Computed values

sinoite (N2OSi2), complex of a substitutional B impurity at the Si site and a vacancy on the N sublattice (B_Si–V_N), charge -1, spin 1/2, about C1 symmetry, nucleus: O with 2 Si at 1.61 to 1.65 Å, 4.71 Å from the atom with the most spin
functional: HSE
remark: this charge is never the stable one
isotropic ¹⁷O hyperfine coupling a: -37.9 MHz
axial ¹⁷O hyperfine coupling b (A∥ = a + 2b): -5.16 MHz
quadrupole coupling eQVzz/h of ¹⁷O: -4.92 MHz
field-gradient asymmetry η: 0.31
net spin on the atom (in its Voronoi cell): 0.036 electrons
net s spin on the atom (in its PAW sphere): 0.004 electrons

amorphous phase of In-Ga-Zn-O with 1:2:1 cation stoichiometry, Ga atom (bonded to 5 O at 1.83 to 2.14 Å), undefected host, quenched structure no. 3
functional: HSE06 on r²SCAN geometries
remark: such values missed their lab check; a learned potential made the glass
quadrupole coupling C_Q of ⁷¹Ga: -26.3 MHz

rutile TiO2 with 1 Ca_Ti and 1 V_O per 12-f.u. cell, lowest-energy configuration found, zero stress, space group Pm
functional: r²SCAN+rVV10
remark: not checked against measurements; the rutile cell is partly reconstructed; the rutile cell can't hold a distortion that may lower it
effective coordination number of Ca: 4.7
largest displacement of Ca from its ideal site: 0.84 Å
largest displacement of O from its ideal site: 0.29 Å

Mo(110), with half a layer of O in threefold hollows (2×1), surface Mo atom (bonded to H, O and 10 Mo; 1.1 Å below the adsorbate-free surface's top heavy atom) beside intact adsorbed SiHMe3, coverage 0.89 per nm²
functional: PBEsol ΔSCF on r²SCAN+rVV10 geometries
remark: its lab check passed, but had no case like this; at best metastable, as a reacted form is lower
core-level Mo 3d5/2 binding energy (from the Fermi level, calibrated to one measured line): 228.04 eV
core-level Mo 3d5/2 binding-energy shift (relative to the substrate's own line): 0.15 eV

clean Ru(0001) surface, (cyclopentadienyl)tris(dimethylamido)hafnium adsorbed on a full inhibitor layer of butylamine (bound by BuNH2 → C4H10N* + ½ H2; 2.5 per nm²), less one molecule per cell,, 1.57 nm² surface unit cell, gas-phase pressure of 10 Pa
functional: transition-state theory on optB88-vdW//r²SCAN+rVV10
remark: not checked against measurements; with estimated vibrations
log10 of the equilibrium fractional coverage by the intact molecule, ignoring reactions (250 °C): -1.2

oxygen vacancy (V_O) close to the interface between amorphous Al2O3 and amorphous In3GaZn2O8, mixed Ga/In/Zn coordination (1/1/1), 2.8 Å inside a-In3GaZn2O8 from interface 2, EF at the top of the a-In3GaZn2O8 valence band, μ set by molecular O2
functional: HSE
remark: one site in one model; includes a wider rearrangement of the stack; not checked against measurements
formation energy (charge 0): 3.29 eV

fragmentation pathway [RuBr2(CO)4]⁺ → RuBr(CO)4 + [Br]⁺ (gas phase)
functional: ωB97M-V//ωB97X-D3(BJ)
remark: not checked against measurements
dissociation energy at 0 K: 5.75 eV

the gas-phase dissociative ionization e⁻ + SnMe2(OMe)2 → SnMe2(OMe)⁺ + OCH3 + 2 e⁻
functional: PBE0-D3(BJ)//ωB97X-D3(BJ)
remark: not checked against measurements
thermochemical threshold energy at 0 K: 9.75 eV